r2SCAN run on low-density a-InGaZnO₄ model with ρ = 5.24 g·cm⁻³, Zn atom (bonded to 4 O; 2.97 Å from the defect) at an O vacancy (charge +2; the missing O was bonded to 2 Ga and 1 Zn; nearest metals Ga at 1.8 Å, Ga at 2.0 Å, Zn at 2.3 Å, Zn at 3.0 Å and Zn at 3.7 Å) (remark: such values missed their lab check; a learned potential made the glass; includes a lasting rearrangement of the glass) finished: QCC C_Q for Zn-67 = 42.6 MHz, η (EFG) = 0.77